1. the reaction MoO(OH)Cl2* → MoOCl2* + OH* on Mo/Si-terminated tetragonal MoSi2(110): optB88-vdW//rev-vdW-DF2 (remark: this method puts whole depositions too far uphill) reaction energy E_rxn, non-interacting separate adsorbates 0.00 eV
2. tetragonal (P42/nmc) HfO2:Ba with Ba at a cation-site fraction of 6.25% and compensating V_O at an O-site fraction of 3.12%, polar-phase (111) in-plane lattice, ε∥ = +2%, this phase in its lowest-energy epitaxial orientation, single quasirandom Hf30Ba2O62 supercell: r2SCAN+rVV10 (remark: the tetragonal cell is distorted, and is tetragonal only on average) effective coordination number around Ba 7.3, mean bond length at Ba sites 2.626 angstrom, effective coordination number around Hf 6.4, mean bond length at Hf sites 2.132 angstrom, effective coordination number around O 3.2, mean bond length at O sites 2.138 angstrom
3. a-InZnO (In:Zn = 1:5), In atom (with a share of the trapped electrons; neighbours O at 2.12, 2.15 and 2.20 Å; nearest metal Zn at 2.73 Å; 4.56 Å from the defect) at interstitial H (charge -1; as a hydroxyl; nearest metals Zn at 2.4 Å, Zn at 2.6 Å, Zn at 2.7 Å, Zn at 2.9 Å and Zn at 3.0 Å): LAK on r2SCAN geometries (remark: such values missed their lab check, which had only other elements; a learned potential made the glass; it may ionize in a larger cell; metals trap two of the electrons, and in HSE06 such forms are almost never as stable as charge +1) QCC C_Q for In-115 -247 MHz, EFG asymmetry parameter η 0.58
4. isolated Ti adatom at the A step of stepped Cu(111) (square microfacet): transition-state theory on RPBE with r2SCAN+rVV10's prefactor (remark: the same calculation in r2SCAN+rVV10 missed its lab check on barriers; the adatom is metastable, as it's lower once it enters or rearranges the surface; only a scale, as the barrier is under 3 kT) k_terrace per path for hopping (T = 25 °C) 2.5e+11 s⁻¹, k_terrace per path for hopping (T = 100 °C) 3.5e+11 s⁻¹, k_terrace per path for hopping (T = 250 °C) 5.2e+11 s⁻¹, k_terrace per path for hopping (T = 400 °C) 6.5e+11 s⁻¹
5. HfSe2-supported ZrSSe layer (Se-Zr-S upward) in AbC CaB registry, bottom-up stacking notation, uppercase anions, strained into a commensurate 1×1 cell: HSE06-D3(BJ) on r2SCAN+rVV10 geometries (remark: not checked against measurements; sensitive to the layer spacing, which this method didn't relax) E_rel (reference: AbC AbC stacking) 137.99 meV per unit cell
6. TiAlN2 in I41/amd, B trapped at a vacancy of N, B next to 3 Ti and 3 Al: RPBE on rescaled r2SCAN geometries (remark: not checked against measurements) binding energy Eb between the vacancy and the B interstitial (zero-point vibrations omitted, positive if binding is favourable) 5.18 eV, trapping energy of interstitial boron at the vacancy (positive if trapping is favourable, including r2SCAN zero-point energy) 5.19 eV
7. the aqueous conversion of [V(C3H2O4)(H2O)4]⁺ (octahedral, triplet, ligand bound by 2 carboxyl O) to [V(C3H3O4)(OH)(H2O)4]⁺ (octahedral, triplet, ligand bound by 1 carboxyl O, protonated at carboxyl O), balanced by liquid water; ligand, in any protonation state: malonate: ωB97M-V/SMD//B3LYP-D4 with 12 explicit outer waters and a learned potential's vibrations (remark: not checked against measurements; unsure by about 10 kJ/mol) standard Gibbs energy difference (products − reactants) at 25 °C 16.0 kJ mol⁻¹
8. fluorinated monoclinic HfO2(-111), with 18.3 F per nm², one impact of a neutral 25 eV He atom, incident along the normal, aimed at a point 0.1 Å from the highest Hf atom, on a line that passes 0.54 Å from F 1.8 Å above the top and 0.10 Å from Hf at the top, slab at 0 K, depths below the host's highest atom, negative above it: r2SCAN molecular dynamics (remark: one trajectory, not a mean) projectile–nearest-atom separation at 0.4 fs 2.77 angstrom, projectile–nearest-atom separation at 2.2 fs 2.14 angstrom, projectile–nearest-atom separation at 4.1 fs 1.52 angstrom, projectile–nearest-atom separation at 6.2 fs 1.00 angstrom, projectile–nearest-atom separation at 7.2 fs 0.92 angstrom, projectile–nearest-atom separation at 9.4 fs 1.30 angstrom